Simulation summary

lanthanum manganese aluminum sulfide La₃MnAlS₇ (space group P6₃, no. 173), non-spin-polarized by LDA+U (remark: doubtful: it includes the strain energy of another functional's geometry) → energy relative to the FM-initialized state 2398 meV per Mn atom